DFT results

When MgIr4B4 (magnesium iridium boride) in P42/n is calculated with r2SCAN meta-GGA, the reflectance trough wavelength is 510 nm and the minimum reflectance of the dip is 42 %.

When Ba3ZnFe2O9 (barium zinc iron oxide) in P-3m1 is calculated with r2SCAN+U, the reflectance trough wavelength is 650 nm and the minimum reflectance of the dip is 22 %.

When Ni3Au2Ga2 intermetallic in R-3m is calculated with r2SCAN meta-GGA, the reflectance trough wavelength is 460 nm and the minimum reflectance of the dip is 39 %.

When CaCoP (calcium cobalt phosphide) in P213 is calculated with r2SCAN meta-GGA, the reflectance trough wavelength is 610 nm and the minimum reflectance of the dip is 48 %.

We ran r2SCAN meta-GGA on LaAgAuAl2 intermetallic in I-4m2 and found that its reflectance trough wavelength is 390 nm and its minimum reflectance of the dip is 27 %.

When Au2Zn3Al in Cmcm is calculated with r2SCAN meta-GGA, the reflectance trough wavelength is 600 nm and the minimum reflectance of the dip is 51 %.

We ran r2SCAN meta-GGA on ScZrRh6 intermetallic in P63/mmc and found that its reflectance trough wavelength is 480 nm and its minimum reflectance of the dip is 51 %.

When Cu2HgGeTe3S in Cm is calculated with r2SCAN+rVV10, the reflectance trough wavelength is 550 nm and the minimum reflectance of the dip is 32 %.

When Cu2GaS3 in Imm2 is calculated with r2SCAN meta-GGA, the reflectance trough wavelength is 680 nm and the minimum reflectance of the dip is 6 %.

We ran r2SCAN+U on cubic BaVO3 and found that its reflectance trough wavelength is 390 nm and its minimum reflectance of the dip is 13 %.

We ran r2SCAN meta-GGA on Mg3Ag4Al4 intermetallic in Immm and found that its reflectance trough wavelength is 460 nm and its minimum reflectance of the dip is 67 %.

When LaB6 (lanthanum boride) in Pm-3m is calculated with r2SCAN meta-GGA, the reflectance trough wavelength is 670 nm and the minimum reflectance of the dip is 4 %.

We ran r2SCAN meta-GGA on Ti2MnAg intermetallic in P4/mmm and found that its reflectance trough wavelength is 510 nm and its minimum reflectance of the dip is 50 %.

We ran r2SCAN meta-GGA on YNi2Te3 (yttrium nickel telluride) in P21/m and found that its reflectance trough wavelength is 410 nm and its minimum reflectance of the dip is 28 %.

When SrZrPt2Zn2 intermetallic in P-3m1 is calculated with r2SCAN meta-GGA, the reflectance trough wavelength is 480 nm and the minimum reflectance of the dip is 44 %.

We ran r2SCAN meta-GGA on Rh7Pt3 intermetallic in C2/m and found that its reflectance trough wavelength is 400 nm and its minimum reflectance of the dip is 74 %.

When CaLaRhCu in Amm2 is calculated with r2SCAN meta-GGA, the reflectance trough wavelength is 440 nm and the minimum reflectance of the dip is 45 %.

When Ag2Zn7Ga2 intermetallic in C2/m is calculated with r2SCAN meta-GGA, the reflectance trough wavelength is 580 nm and the minimum reflectance of the dip is 74 %.

We ran r2SCAN+rVV10 on La6SbSe3S2 in C2/m and found that its reflectance trough wavelength is 620 nm and its minimum reflectance of the dip is 15 %.

When Sc3Pt2Ga3 intermetallic in P-62m is calculated with r2SCAN meta-GGA, the reflectance trough wavelength is 420 nm and the minimum reflectance of the dip is 47 %.

When CaAg2SbS4 in I-4m2 is calculated with r2SCAN meta-GGA, the reflectance trough wavelength is 570 nm and the minimum reflectance of the dip is 26 %.

We ran r2SCAN meta-GGA on Hf2GaSb3 in P-4m2 and found that its reflectance trough wavelength is 560 nm and its minimum reflectance of the dip is 43 %.

We ran r2SCAN meta-GGA on SrCaSi4 (strontium calcium silicide) in P-3m1 and found that its reflectance trough wavelength is 460 nm and its minimum reflectance of the dip is 38 %.

We ran r2SCAN meta-GGA on ZrTa4Nb intermetallic in P-3m1 and found that its reflectance trough wavelength is 530 nm and its minimum reflectance of the dip is 35 %.